Task: estimate the HSE03 result for SnHfSi2O8 (Immm).
Answer: calculated min. direct gap 4.202 eV

Task: estimate the PBEsol result for a free-standing 2D crystal of germanium monosulfide (remark: doubtful: it relaxed to a cell whose proportions differ from the given one's by over 8%).
Answer: VBM depth below vacuum 4.57 eV

Task: estimate the PBE result for MoWTaP3 (Cm) (-2% (100) biaxial strain).
Answer: longest P bond length in the first coordination shell 2.514 Å and lattice strain Δd/d0 of the (100) planes 1.188 %

Q: What does PBE give for NiTiSi2 (Pmn21) (-0.8% (001) biaxial strain)?
A: The density of states N(E) averaged over approximately EF ± 0.2 eV is 0.360 states/eV per atom.

Task: estimate the HSE06 result for rorisite (CaFCl) (P4/nmm).
Answer: calculated band gap Eg 7.26 eV

Task: estimate the PET-OMat-S (machine-learned potential) result for AlCuCo (P3m1).
Answer: Voigt–Reuss–Hill shear modulus 52.68 GPa, Young's modulus (Voigt–Reuss–Hill average) 139.5 GPa, elastic stiffness coefficient c11 209.3 GPa, elastic stiffness coefficient c12 99.06 GPa, elastic stiffness coefficient c13 78.68 GPa and elastic stiffness coefficient c33 261.0 GPa

Q: What does SevenNet-0 (machine-learned potential) give for Li2TaNbP2Cl2 (P-6m2)?
A: The ΔHf is -0.82 eV/atom.

Task: estimate the PET-OMat-S (machine-learned potential) result for β-CoAl.
Answer: Voigt–Reuss–Hill shear modulus 101.8 GPa, Young's modulus (Voigt–Reuss–Hill average) 256.1 GPa, elastic stiffness coefficient c11 260.2 GPa, elastic stiffness coefficient c12 133.9 GPa, elastic stiffness coefficient c44 140.2 GPa and νH 0.258
Experiment gives CoAl (Pm-3m) a Young's modulus of 294 GPa (B2).